Task: estimate the transition-state theory on rev-vdW-DF2//r2SCAN+rVV10 result for the reaction [C6H4N3]* + Ru(EtCp)2 → EtCp* + [C6H4N3]Ru(EtCp) (Ru(EtCp)2 = bis(ethylcyclopentadienyl)ruthenium) at a full inhibitor layer of benzotriazole (bound by benzotriazole + OH* → C6H4N3* + H2O; 2.1 per nm²), less one molecule per cell, on a-SiO2 with a surface OH coverage of 4.1 per nm² (1.45 nm² supercell, gas pressure 10 Pa) (remark: not checked against measurements; from a constrained structure, not a true saddle; one patch of a glass that a learned potential made; the reference layer relaxed to a lower form; the separated products may be too high; the slab has a lower form; with estimated vibrations).
Answer: log10 of the net rate per site in s⁻¹, ignoring competing reactions (150 °C) -28.1, log10 of the net rate per site in s⁻¹, ignoring competing reactions (250 °C) -22.1 and log10 of the net rate per site in s⁻¹, ignoring competing reactions (350 °C) -18.0

Task: estimate the transition-state theory on optB88-vdW//r2SCAN+rVV10 result for the reaction Ru(dmbd)(CO)3 → Ru(dmbd)(CO)2* + CO (Ru(dmbd)(CO)3 = tricarbonyl(2,3-dimethylbutadiene)ruthenium) on β-Si3N4(0001) with 6.0 OH and 6.0 NH per nm² (1.50 nm² cell, gas at 10 Pa) (remark: r2SCAN+rVV10 missed its lab check on sticking probabilities; the slab has a lower form; with estimated vibrations).
Answer: log10 of the net rate per site in s⁻¹, ignoring competing reactions (150 °C) -10.0, log10 of the net rate per site in s⁻¹, ignoring competing reactions (250 °C) -8.3, log10 of the net rate per site in s⁻¹, ignoring competing reactions (350 °C) -7.1 and log10 of the net rate per site in s⁻¹, ignoring competing reactions (450 °C) -6.3